Relaxed structures from a DFT study of Hf(N(CH3)2)3 adsorbed on Si-terminated HfSi(210) (axes b < c < a)

They can include metastable forms and reference structures, such as a clean host or a free molecule. Learned potentials proposed many of the starting structures, and made any amorphous part.

A slab (C6H18Hf49N3Si48), relaxed in rev-vdW-DF2 with the first 40 atoms held:
124
Lattice="14.6273 0 0 -0.3528 14.6231 0 0 0 25" pbc="T T F"
Si 0.354 1.42 6
Si 6.852 2.216 6
Si 11.236 5.076 6
Si 3.107 5.872 6
Si 7.491 8.732 6
Si 13.99 9.527 6
Si 3.746 12.387 6
Si 10.244 13.183 6
Hf 12.425 0.544 6.156
Hf 2.293 3.295 6.156
Hf 8.68 4.2 6.156
Hf 13.176 6.951 6.156
Hf 4.935 7.856 6.156
Hf 9.431 10.607 6.156
Hf 1.19 11.512 6.156
Hf 5.686 14.262 6.156
Hf 9.094 0.878 6.669
Hf 13.59 3.629 6.669
Hf 5.349 4.534 6.669
Hf 9.845 7.285 6.669
Hf 1.604 8.19 6.669
Hf 6.1 10.94 6.669
Hf 12.486 11.846 6.669
Hf 2.355 14.596 6.669
Si 4.535 1.957 6.825
Si 11.034 2.753 6.825
Si 0.79 5.613 6.825
Si 7.289 6.409 6.825
Si 11.673 9.269 6.825
Si 3.543 10.065 6.825
Si 7.928 12.925 6.825
Si -0.201 13.721 6.825
Si 4.901 0.217 8.543
Si 9.285 3.077 8.543
Si 1.156 3.873 8.543
Si 5.54 6.732 8.543
Si 12.038 7.528 8.543
Si 1.795 10.388 8.543
Si 8.293 11.184 8.543
Si 12.677 14.044 8.543
Hf 6.724 2.201 8.747
Hf 0.348 1.282 8.756
Hf 11.232 4.942 8.754
Hf 2.972 5.872 8.752
Hf 7.491 8.602 8.754
Hf 13.864 9.511 8.774
Hf 3.743 12.254 8.756
Hf 10.105 13.179 8.766
Hf 11.653 1.624 9.249
Hf 3.396 2.555 9.227
Hf 7.92 5.282 9.234
Hf 14.276 6.21 9.234
Hf 4.17 8.937 9.236
Hf 10.526 9.869 9.247
Hf 0.42 12.584 9.246
Si 13.501 3.587 9.344
Si 9.764 7.249 9.347
Si 6.019 10.908 9.348
Hf 6.784 13.532 9.251
Si 2.266 14.552 9.347
Si 9.052 0.803 9.361
Si 5.346 4.435 9.392
Si 1.58 8.098 9.413
Si 12.448 11.76 9.354
Si 3.617 4.742 11.14
Hf 4.802 0.202 11.181
Hf 9.283 3.002 11.193
Hf 1.052 3.873 11.192
Hf 5.542 6.665 11.168
Hf 11.956 7.539 11.182
Hf 1.797 10.302 11.195
Hf 8.204 11.2 11.189
Hf 12.674 13.949 11.189
Si 13.815 1.92 11.345
Si 10.094 5.593 11.344
Si 7.352 1.115 11.376
Si -0.083 8.375 11.392
Si 6.344 9.246 11.35
Si 10.77 12.05 11.378
Si 2.586 12.882 11.36
Hf 1.444 0.557 11.603
Hf 12.359 4.241 11.611
Hf 8.632 7.923 11.611
Hf 13.136 10.636 11.625
Hf 4.882 11.578 11.614
Hf 9.38 14.308 11.632
Hf 5.946 3.386 11.853
Hf 2.3 6.93 11.866
Si 3.352 2.362 11.971
Si 7.785 5.33 12.012
Si 14.254 6.046 12.021
Si 4.027 8.992 12.014
Si 11.493 1.644 12.064
Si 10.551 9.721 12.066
Si 0.261 12.595 12.069
Si 6.798 13.389 12.064
Hf 3.424 4.355 13.802
H 0.924 1.996 14.083
N 5.512 3.672 14.148
N 2.704 6.438 14.103
H 4.774 6.966 14.221
H 4.924 1.617 14.316
H 6.384 5.588 14.52
H 0.676 6.009 14.606
H 6.623 1.948 14.76
C 5.59 2.339 14.806
C 3.839 7.097 14.789
H 1.181 7.689 14.941
H 3.683 8.189 14.869
H 7.394 4.216 15.001
C 6.353 4.583 14.958
C 1.506 6.632 14.958
C 1.254 2.243 15.107
N 2.268 3.271 15.055
H 1.629 1.323 15.598
H 0.357 2.58 15.664
H 3.973 6.703 15.819
H 5.309 2.41 15.874
H 5.977 4.648 15.999
H 1.727 6.371 16.011
H 3.531 4.433 16.319
C 2.718 3.671 16.382
H 3.138 2.821 16.955
H 1.911 4.133 16.983

A slab (C6H18Hf49N3Si48), relaxed in rev-vdW-DF2 with the first 40 atoms held:
124
Lattice="14.6273 0 0 -0.3528 14.6231 0 0 0 25" pbc="T T F"
Si 0.354 1.42 6
Si 6.852 2.216 6
Si 11.236 5.076 6
Si 3.107 5.872 6
Si 7.491 8.732 6
Si 13.99 9.527 6
Si 3.746 12.387 6
Si 10.244 13.183 6
Hf 12.425 0.544 6.156
Hf 2.293 3.295 6.156
Hf 8.68 4.2 6.156
Hf 13.176 6.951 6.156
Hf 4.935 7.856 6.156
Hf 9.431 10.607 6.156
Hf 1.19 11.512 6.156
Hf 5.686 14.262 6.156
Hf 9.094 0.878 6.669
Hf 13.59 3.629 6.669
Hf 5.349 4.534 6.669
Hf 9.845 7.285 6.669
Hf 1.604 8.19 6.669
Hf 6.1 10.94 6.669
Hf 12.486 11.846 6.669
Hf 2.355 14.596 6.669
Si 4.535 1.957 6.825
Si 11.034 2.753 6.825
Si 0.79 5.613 6.825
Si 7.289 6.409 6.825
Si 11.673 9.269 6.825
Si 3.543 10.065 6.825
Si 7.928 12.925 6.825
Si -0.201 13.721 6.825
Si 4.901 0.217 8.543
Si 9.285 3.077 8.543
Si 1.156 3.873 8.543
Si 5.54 6.732 8.543
Si 12.038 7.528 8.543
Si 1.795 10.388 8.543
Si 8.293 11.184 8.543
Si 12.677 14.044 8.543
Hf 7.489 8.603 8.748
Hf 0.343 1.288 8.759
Hf 6.715 2.208 8.759
Hf 11.231 4.945 8.751
Hf 2.976 5.867 8.764
Hf 13.863 9.514 8.771
Hf 3.738 12.258 8.758
Hf 10.105 13.183 8.765
Hf 11.652 1.625 9.247
Hf 3.39 2.553 9.216
Hf 7.915 5.272 9.238
Hf 14.276 6.213 9.242
Hf 4.159 8.94 9.246
Hf 10.527 9.869 9.246
Hf 0.421 12.589 9.247
Si 13.498 3.589 9.346
Si 9.759 7.248 9.349
Si 6.011 10.912 9.348
Hf 6.784 13.532 9.252
Si 2.265 14.556 9.348
Si 9.051 0.806 9.36
Si 5.326 4.437 9.396
Si 1.577 8.098 9.417
Si 12.448 11.762 9.353
Hf 5.527 6.666 11.144
Hf 4.798 0.228 11.181
Hf 9.27 3.015 11.196
Hf 1.047 3.878 11.17
Hf 11.952 7.548 11.183
Hf 1.805 10.305 11.198
Hf 8.204 11.21 11.187
Hf 12.677 13.959 11.189
Si 3.62 4.728 11.262
Si 10.087 5.6 11.346
Si 6.343 9.257 11.322
Si 7.357 1.102 11.382
Si 13.816 1.928 11.365
Si -0.087 8.391 11.386
Si 10.772 12.054 11.376
Si 2.59 12.896 11.368
Hf 1.464 0.589 11.609
Hf 12.362 4.256 11.612
Hf 8.625 7.929 11.614
Hf 13.141 10.648 11.626
Hf 4.883 11.58 11.619
Hf 9.384 14.313 11.628
Hf 5.973 3.355 11.835
Hf 2.296 6.943 11.859
Si 3.355 2.398 11.97
Si 7.755 5.357 12.011
Si 14.258 6.071 12.046
Si 4.037 8.997 12.032
Si 11.489 1.657 12.061
Si 10.549 9.728 12.066
Si 0.268 12.608 12.064
Si 6.797 13.387 12.067
Hf 4.743 5.732 13.854
H 2.045 4.309 14.078
N 2.651 6.362 14.11
H 6.89 8.346 14.117
N 5.646 3.737 14.171
H 3.752 2.787 14.51
H 7.6 4.54 14.543
C 1.899 5.221 14.681
H 0.813 5.428 14.694
H 3.012 8.39 14.665
H 5.154 1.754 14.832
H 7.467 2.78 14.781
C 4.775 2.789 14.91
C 6.94 3.744 14.908
H 1.319 7.85 14.874
C 2.379 7.544 14.963
N 5.745 6.919 15.132
C 6.689 8.015 15.147
H 7.646 7.719 15.623
H 2.215 5.017 15.726
H 6.291 8.885 15.707
H 4.739 3.054 15.985
H 6.767 3.89 15.991
H 2.568 7.314 16.028
H 4.666 5.62 16.426
C 5.384 6.472 16.471
H 6.261 6.113 17.043
H 4.888 7.27 17.057

A slab (C6H18Hf49N3Si48), relaxed in rev-vdW-DF2 with the first 40 atoms held:
124
Lattice="14.6273 0 0 -0.3528 14.6231 0 0 0 25" pbc="T T F"
Si 0.354 1.42 6
Si 6.852 2.216 6
Si 11.236 5.076 6
Si 3.107 5.872 6
Si 7.491 8.732 6
Si 13.99 9.527 6
Si 3.746 12.387 6
Si 10.244 13.183 6
Hf 12.425 0.544 6.156
Hf 2.293 3.295 6.156
Hf 8.68 4.2 6.156
Hf 13.176 6.951 6.156
Hf 4.935 7.856 6.156
Hf 9.431 10.607 6.156
Hf 1.19 11.512 6.156
Hf 5.686 14.262 6.156
Hf 9.094 0.878 6.669
Hf 13.59 3.629 6.669
Hf 5.349 4.534 6.669
Hf 9.845 7.285 6.669
Hf 1.604 8.19 6.669
Hf 6.1 10.94 6.669
Hf 12.486 11.846 6.669
Hf 2.355 14.596 6.669
Si 4.535 1.957 6.825
Si 11.034 2.753 6.825
Si 0.79 5.613 6.825
Si 7.289 6.409 6.825
Si 11.673 9.269 6.825
Si 3.543 10.065 6.825
Si 7.928 12.925 6.825
Si -0.201 13.721 6.825
Si 4.901 0.217 8.543
Si 9.285 3.077 8.543
Si 1.156 3.873 8.543
Si 5.54 6.732 8.543
Si 12.038 7.528 8.543
Si 1.795 10.388 8.543
Si 8.293 11.184 8.543
Si 12.677 14.044 8.543
Hf 2.979 5.856 8.747
Hf 0.35 1.287 8.756
Hf 6.713 2.212 8.766
Hf 11.23 4.938 8.755
Hf 7.487 8.598 8.754
Hf 13.854 9.528 8.752
Hf 3.746 12.258 8.754
Hf 10.119 13.166 8.774
Hf 11.655 1.617 9.246
Hf 7.908 5.28 9.248
Hf 14.278 6.211 9.227
Hf 4.175 8.938 9.235
Hf 10.532 9.866 9.236
Hf 0.425 12.593 9.236
Hf 6.781 13.525 9.247
Hf 3.392 2.565 9.251
Si 13.501 3.585 9.346
Si 9.756 7.242 9.344
Si 6.02 10.904 9.347
Si 2.274 14.563 9.348
Si 9.056 0.793 9.354
Si 5.307 4.458 9.361
Si 1.601 8.09 9.392
Si 12.463 11.754 9.411
Si -0.128 8.397 11.14
Hf 4.812 0.233 11.188
Hf 9.282 2.982 11.189
Hf 1.057 3.859 11.181
Hf 5.537 6.658 11.193
Hf 11.934 7.529 11.192
Hf 1.798 10.32 11.167
Hf 8.212 11.194 11.183
Hf 12.679 13.958 11.194
Si 10.069 5.576 11.343
Si 6.348 9.248 11.345
Si 7.378 1.082 11.378
Si 13.82 1.915 11.36
Si 3.608 4.77 11.376
Si 10.8 12.03 11.391
Si 2.599 12.902 11.35
Hf 1.49 0.611 11.614
Hf 5.989 3.341 11.632
Hf 12.325 4.212 11.602
Hf 8.614 7.898 11.611
Hf 4.887 11.578 11.611
Hf 9.391 14.291 11.625
Hf 2.202 7.038 11.853
Hf 13.186 10.587 11.861
Si 14.231 6.019 11.972
Si 4.038 8.986 12.013
Si 10.512 9.702 12.027
Si 0.282 12.651 12.013
Si 11.495 1.627 12.069
Si 3.406 2.422 12.064
Si 7.748 5.301 12.064
Si 6.806 13.376 12.065
Hf 14.316 8.015 13.805
H 11.734 5.752 14.095
N 13.625 10.105 14.088
N 1.77 7.298 14.154
H 1.104 10.472 14.16
H 1.096 5.266 14.314
H 2.735 9.167 14.543
H 11.587 9.801 14.623
H 2.812 5.521 14.739
C 0.19 10.69 14.741
C 1.798 5.956 14.801
H 0.129 11.793 14.793
H 3.674 7.742 15.013
C 2.653 8.161 14.971
C 12.46 10.369 14.965
H 12.203 11.444 14.959
C 12.068 5.995 15.118
N 13.129 6.974 15.064
H 12.397 5.064 15.621
H 11.185 6.378 15.666
H 0.312 10.311 15.778
H 1.533 6.032 15.873
H 2.28 8.236 16.013
H 12.681 10.087 16.012
H -0.183 8.081 16.324
C 13.599 7.355 16.389
H 13.984 6.489 16.962
H 12.813 7.851 16.992

A slab (C6H18Hf49N3Si48), relaxed in rev-vdW-DF2 with the first 40 atoms held:
124
Lattice="14.6273 0 0 -0.3528 14.6231 0 0 0 25" pbc="T T F"
Si 0.354 1.42 6
Si 6.852 2.216 6
Si 11.236 5.076 6
Si 3.107 5.872 6
Si 7.491 8.732 6
Si 13.99 9.527 6
Si 3.746 12.387 6
Si 10.244 13.183 6
Hf 12.425 0.544 6.156
Hf 2.293 3.295 6.156
Hf 8.68 4.2 6.156
Hf 13.176 6.951 6.156
Hf 4.935 7.856 6.156
Hf 9.431 10.607 6.156
Hf 1.19 11.512 6.156
Hf 5.686 14.262 6.156
Hf 9.094 0.878 6.669
Hf 13.59 3.629 6.669
Hf 5.349 4.534 6.669
Hf 9.845 7.285 6.669
Hf 1.604 8.19 6.669
Hf 6.1 10.94 6.669
Hf 12.486 11.846 6.669
Hf 2.355 14.596 6.669
Si 4.535 1.957 6.825
Si 11.034 2.753 6.825
Si 0.79 5.613 6.825
Si 7.289 6.409 6.825
Si 11.673 9.269 6.825
Si 3.543 10.065 6.825
Si 7.928 12.925 6.825
Si -0.201 13.721 6.825
Si 4.901 0.217 8.543
Si 9.285 3.077 8.543
Si 1.156 3.873 8.543
Si 5.54 6.732 8.543
Si 12.038 7.528 8.543
Si 1.795 10.388 8.543
Si 8.293 11.184 8.543
Si 12.677 14.044 8.543
Hf 13.861 9.512 8.747
Hf 0.353 1.29 8.754
Hf 6.727 2.199 8.774
Hf 11.233 4.943 8.756
Hf 2.968 5.867 8.766
Hf 7.485 8.594 8.756
Hf 3.742 12.253 8.754
Hf 10.109 13.184 8.752
Hf 11.66 1.625 9.236
Hf 3.389 2.557 9.247
Hf 7.91 5.272 9.246
Hf 4.163 8.936 9.248
Hf 10.533 9.867 9.227
Hf 0.43 12.593 9.234
Hf 6.786 13.522 9.234
Si 13.509 3.596 9.348
Hf 14.274 6.221 9.251
Si 9.756 7.241 9.347
Si 6.011 10.898 9.344
Si 2.275 14.56 9.347
Si 9.07 0.786 9.412
Si 5.311 4.448 9.354
Si 1.562 8.114 9.361
Si 12.483 11.746 9.392
Si 10.754 12.053 11.14
Hf 4.819 0.227 11.182
Hf 9.287 2.99 11.194
Hf 1.067 3.889 11.188
Hf 5.537 6.638 11.189
Hf 11.94 7.514 11.181
Hf 1.793 10.314 11.193
Hf 8.189 11.185 11.193
Hf 12.68 13.976 11.168
Si 6.324 9.231 11.345
Si 2.603 12.904 11.344
Si 7.408 1.063 11.391
Si 13.834 1.935 11.35
Si 3.633 4.738 11.378
Si 10.076 5.57 11.36
Si -0.138 8.426 11.376
Hf 1.495 0.611 11.611
Hf 5.999 3.324 11.625
Hf 12.373 4.267 11.614
Hf 2.244 6.997 11.632
Hf 8.581 7.868 11.602
Hf 4.869 11.553 11.611
Hf 13.085 10.696 11.852
Hf 9.439 14.242 11.864
Si 11.517 1.681 12.013
Si 10.488 9.674 11.972
Si 0.295 12.642 12.012
Si 6.766 13.358 12.023
Si 3.414 2.409 12.066
Si 7.751 5.283 12.069
Si 14.288 6.077 12.064
Si 4.003 8.956 12.064
Hf 10.568 11.669 13.803
H 8.041 9.34 14.093
N 9.857 13.754 14.097
N 12.653 10.97 14.15
H 11.945 14.21 14.195
H 12.029 8.924 14.312
H 13.568 12.865 14.531
H 7.824 13.378 14.613
H 13.736 9.222 14.747
H 11.258 0.856 14.834
C 12.711 9.632 14.801
C 11.018 14.381 14.768
H 8.731 0.42 14.951
H -0.081 11.468 15.006
C 13.514 11.859 14.964
C 8.674 13.977 14.962
C 8.376 9.584 15.115
N 9.403 10.599 15.06
H 8.742 8.66 15.606
H 7.486 9.932 15.675
H 11.145 13.995 15.802
H 12.438 9.704 15.871
H 13.139 11.928 16.006
H 8.894 13.706 16.012
H 10.685 11.746 16.32
C 9.861 10.995 16.385
H 10.272 10.14 16.957
H 9.062 11.467 16.988
